With HSE06, we obtain for the La–Si complex (LaHf–SiHf) in ferroelectric orthorhombic HfO2 (charge 0, spin 1/2, about C1 symmetry, nucleus: O with 3 Hf at 2.06 to 2.12 Å, 2.56 Å from the atom with the most spin) (remark: a lower, rearranged state exists; the electron may be partly the host's own) a ¹⁷O isotropic hyperfine coupling constant of -8.47 MHz, an anisotropic part b of the ¹⁷O hyperfine interaction (A∥ = a_iso + 2b) of -8.13 MHz, a CQ(¹⁷O) of 1.69 MHz, a η_EFG of 0.50, a spin-up minus spin-down electron count in the atom's Voronoi cell of 0.045 electrons and a l = 0 projected spin population in the atom's PAW sphere of 0.001 electrons.

With r2SCAN on HSE06 geometries, we obtain for the Ga–Y complex (GaAl–YAl) in α-Al2O3 (charge -1, spin 1/2, about C1 symmetry, nucleus: O with 3 Al at 1.82 to 2.01 Å, 2.27 Å from the atom with the most spin) (remark: this charge is never the stable one; in a test radical the isotropic part was over 25% off the all-electron value) a ¹⁷O isotropic hyperfine coupling constant of -79.6 MHz and an anisotropic part b of the ¹⁷O hyperfine interaction (A∥ = a_iso + 2b) of -8.55 MHz.